Calculated properties

At the rev-vdW-DF2 level, cyclo[CH2CH2CH2CH2CH]* → cyclo[CH2CH2CH2CHCH]* + H* on Ni(111) (remark: this method missed its lab check) shows an activation barrier relative to the adsorbed reactant of 0.11 eV.

According to r2SCAN-D4//ωB97X-D3(BJ), the gas-phase dissociation HfMeF3 → HfMeF2 + F (remark: not checked against measurements) has a BDE at 0 K of 7.10 eV.

At the rev-vdW-DF2 level, a single Al adatom on 4H-SiC(0001), with one H on each top Si atom (adsorption only, no surface reaction) (remark: the same calculation in r2SCAN+rVV10 missed its lab check) shows an adatom adsorption energy vs. free atom, sign chosen so that positive means bound of 0.40 eV.

According to DFT-r2SCAN, an In atom (bonded to 6 O; 3.09 Å from the defect) at an O vacancy holding two H (charge +2; as one H on metal and a hydroxyl; the missing O was bonded to 3 In; nearest metals In at 1.8 Å, In at 2.5 Å, In at 2.7 Å, Zn at 3.3 Å and In at 3.5 Å) in amorphous indium gallium zinc oxide with an atomic ratio of In:Ga:Zn = 3:1:1 (remark: not checked against measurements; a learned potential made the glass; without the cell's charged background, about 0.2 eV higher per unit of positive charge; with the core hole its sign may differ) has an In 1s binding energy shift in the initial-state approximation, relative to the In mean in the pristine film of 0.12 eV and an initial-state In 1s core-level binding energy shift relative to the same atom in the defect-free structure of 0.20 eV.

At the r2SCAN+rVV10 level, the reaction Ta-O + NH3 → Ta-NH2 + H-O of one molecule with one Ta-O bond in glassy Ta2O5 (scission of a representative 2.13 Å bond, with 6 O around the attacked tantalum and 3 Ta around the leaving oxygen, whose other bonds lie 98° and 147° from it) (remark: a learned potential made the glass; other bonds change too; the attacked bond doesn't fully break) shows a reaction-energy zero-point correction ΔZPE (free gas and pristine glass as reference) of 0.13 eV.

At the r2SCAN ΔSCF on r2SCAN+rVV10 geometries level, a C atom (bonded to O and 2 C, and to O of the surface) of intact adsorbed hexafluoroacetylacetone (enol) on Ir(111), with a quarter layer of O in fcc hollows (2×2) (coverage 0.98 per nm²) (remark: not checked against measurements; a bond of the surface opens) shows a core-level C 1s binding-energy shift (relative to C bonded to O and 2 C in gaseous Hhfac, 1.31, 1.36 and 1.52 Å from its heavy neighbours, after adding the adsorbate-free surface's work function) of -1.08 eV, an initial-state part of the C 1s shift (relative to C bonded to O and 2 C in gaseous Hhfac, 1.31, 1.36 and 1.52 Å from its heavy neighbours, after adding the adsorbate-free surface's work function) of 1.13 eV and a final-state (screening) part of the C 1s shift (relative to C bonded to O and 2 C in gaseous Hhfac, 1.31, 1.36 and 1.52 Å from its heavy neighbours, after adding the adsorbate-free surface's work function) of -2.21 eV.

According to r2SCAN ΔSCF on r2SCAN+rVV10 geometries, a C atom (in C4H10Ga; bonded to 3 H and C; one of 2 alike) of reacted GaEt3 (split into C4H10Ga (on Al and Ni) and C2H5 (on Al and Ni)) on pristine NiAl (110) facet (at a coverage of 1.08/nm²) (remark: not checked against measurements; other products may be lower) has a ΔEB(C 1s) relative to C bonded to 3 H and C in GaEt3(g), after adding the adsorbate-free surface's work function Φ of -0.97 eV, an initial-state part of the C 1s shift (relative to C bonded to 3 H and C in gaseous GaEt3, after adding the adsorbate-free surface's work function) of 0.85 eV and a final-state (screening) part of the C 1s shift (relative to C bonded to 3 H and C in gaseous GaEt3, after adding the adsorbate-free surface's work function) of -1.82 eV.

According to B3LYP-D4/C-PCM with no outer waters, [VF(H2O)5]⁺(aq) (octahedral, S = 3/2) has a distance from the most positive H to its bonded O atom of 0.971 angstrom, a zero-point energy correction of 322.8 kJ mol⁻¹ and a CN of V of 6.

According to r2SCAN+rVV10, one Cr atom on a free-standing trigonal-prismatic (1H) MoSe2 monolayer missing one Se atom from its upper face (at the highest point of the minimum-energy path through the sheet) has an energy cost of deforming the sheet of 4.58 eV.

According to scalar-relativistic r2SCAN, an isolated neutral O–Se atom pair (lowest-lying electronic state obtained) has a highest occupied molecular orbital (HOMO) energy at r = 1 Å of -4.33 eV, a highest occupied molecular orbital (HOMO) energy at r = 1.1 Å of -4.60 eV, a highest occupied molecular orbital (HOMO) energy at r = 1.2 Å of -4.92 eV, a highest occupied molecular orbital (HOMO) energy at r = 1.3 Å of -5.28 eV, a highest occupied molecular orbital (HOMO) energy at r = 1.4 Å of -5.65 eV and a highest occupied molecular orbital (HOMO) energy at r = 1.5 Å of -6.01 eV.

According to ωB97M-V//ωB97X-D3(BJ), gaseous GaMe2(OEt) (name: ethoxodimethylgallium) has an energy of the optimised cation relative to the vertically ionised molecule of -0.86 eV.

According to r2SCAN+rVV10, a surface O atom (bonded to H and 3 Hf; 3.2 Å below the adsorbate-free surface's top heavy atom) beside reacted HI (split into I (on Hf) and H (on O)) on non-crystalline HfO2 carrying 6.7 OH per nm² of surface (at a coverage of 0.84/nm²) (remark: one small patch, and a learned potential made the glass; other products may be lower) has an O–H bond length of 0.97 angstrom, a shortest O–Hf bond length of 2.23 angstrom and a largest bond length d(O–Hf) of 2.54 angstrom.

According to RPBE + harmonic transition-state theory on rescaled rev-vdW-DF2 geometries and vibrations, B diffusion in θ-CuAl2 toward the Al-terminated (001) surface (1.4 B atoms/nm², from the lowest-energy site at a depth of 2.15–4.3 Å to the lowest-energy site within 2.15 Å below the surface) (remark: not checked against measurements) has a log₁₀(k/s⁻¹) at 200 °C of 7.1, a log₁₀(k/s⁻¹) at 300 °C of 8.1 and a log₁₀(k/s⁻¹) at 400 °C of 8.9.

According to LAK on r2SCAN geometries, an In atom (with a share of the trapped electrons; neighbours O at 2.05, 2.16 and 2.30 Å; nearest metal In at 2.76 Å; 2.13 Å from the defect) at an O vacancy (charge 0; the missing O was bonded to 2 In and 2 Zn; nearest metals In at 2.1 Å, In at 2.1 Å, Zn at 2.5 Å, Zn at 2.6 Å and Ga at 3.7 Å) in InGaZnO4 in a low-density amorphous state at 5.24 g/cm³ (remark: such values missed their lab check, which had only other elements; a learned potential made the glass; includes a lasting rearrangement of the glass) has a ¹¹⁵In quadrupolar coupling constant C_Q of -367 MHz and an EFG asymmetry parameter η of 0.64.

According to LC-ωPBE-D3(BJ)/SMD//B3LYP-D4, aqueous-phase rupture of the Si–O linkage by HF in titanium silicate modeled as the cluster Si(OH)3-OTi(OH)3 (with 3 extra explicit water molecules and 1 M etchant, via an associative route) (remark: this method missed its lab check; the change with temperature is unreliable; the metal has fewer neighbors than in many solids, so may react far more easily than its film; the metal may hold too few waters; forms with a further bridge, which can be much lower, were left out) has a lg(k/s⁻¹) per bond from Eyring theory at 80 °C and c(etchant) = 1 mol/L of 3.6.

At the r2SCAN+rVV10 level, a free-standing (0001) film of 2 cation layers cut from hexagonal (P-3m1) La2O3 (indexed on a 3.9 × 3.9 × 6.1 Å cell, bare) (remark: not checked against measurements) shows a cation interlayer distance d_1,2, counted from the surface and averaged over the two sides of the slab of 2.984 angstrom.